{"compound": "addition MoO2Br2(g) + H2(g) → MoH(O)(OH)Br2(g)", "method": "PBE0-D3(BJ)//ωB97X-D3(BJ)", "remark": "not checked against measurements", "Δ‡H at 298 K (singlet PES, referenced to separated reactants) [kJ mol⁻¹]": 162.0}
{"compound": "gas-phase reaction Ru(chd)(CO)2 + cyclo[NHSiH2NHSiH2] → RuH(cyclo[NSiH2NHSiH2])(chd)(CO)2", "system": "second reactant: a molecular model of a silazane ring of two Si; surface modeled: silicon nitride; chd: 1,3-cyclohexadiene", "method": "ωB97M-V//ωB97X-D3(BJ)", "remark": "not checked against measurements; a structure keeps a stray imaginary mode", "Δ‡H at 298 K (singlet PES, referenced to separated reactants) [kJ mol⁻¹]": 62.5}
{"compound": "gas-phase ligand exchange Ru(Me-amd)2(CO)2 + SiH2Cl2 → Ru(Me-amd)Cl(CO)2 + SiH2ClN(C(CH3)(NCH3))(CH3)", "system": "Me-amd: N,N'-dimethylacetamidinate", "method": "r2SCAN-D4//ωB97X-D3(BJ)", "remark": "not checked against measurements; the saddle lies below the separated products", "Δ‡H at 298 K (singlet PES, referenced to separated reactants) [kJ mol⁻¹]": 12.6}
{"compound": "Rh(acac)(cod) + H2 → RhH2(acac)(cod) (oxidative addition, gas phase)", "system": "acac: acetylacetonate, cod: 1,5-cyclooctadiene", "method": "r2SCAN-D4//ωB97X-D3(BJ)", "remark": "the same calculation in ωB97M-V missed its lab check on activation energies", "Δ‡H at 298 K (singlet PES, referenced to separated reactants) [kJ mol⁻¹]": 68.8}
{"compound": "gas-phase reaction Ir(allyl)(CO)2 + NH3 → Ir(NH2)(CO)2 + propene", "method": "CCSD(T)//PBE0-D3(BJ)", "remark": "not checked against measurements; the saddle lies below the separated products; the barrier from the reactants' complex may be much higher", "apparent enthalpy barrier of the single step at 298 K, relative to infinitely separated reactants [kJ mol⁻¹]": 63.7}
{"compound": "gas-phase reaction CoCp(CO) + Si(OH)(NH2)3 → CoH(OSi(NH2)3)Cp(CO)", "system": "second reactant: a molecular model of a silanol on nitride; surface modeled: silicon nitride", "method": "ωB97M-V//ωB97X-D3(BJ)", "remark": "not checked against measurements", "Δ‡H at 298 K (singlet PES, referenced to separated reactants) [kJ mol⁻¹]": 97.1}
{"compound": "gas-phase reaction SiMe3(NEt2) + NH3 → SiMe3(NH2) + HNEt2", "method": "CCSD(T)//PBE0-D3(BJ)", "remark": "not checked against measurements; the barrier from the reactants' complex may be much higher", "apparent enthalpy barrier of the single step at 298 K, relative to infinitely separated reactants [kJ mol⁻¹]": 140.4}
{"compound": "gas-phase reaction WHBr4 → WBr3 + HBr", "method": "CCSD(T)//PBE0-D3(BJ)", "remark": "not checked against measurements; the program warned about an electronic state; the products need a change of spin", "one-step activation enthalpy at 298 K [kJ mol⁻¹]": 194.7}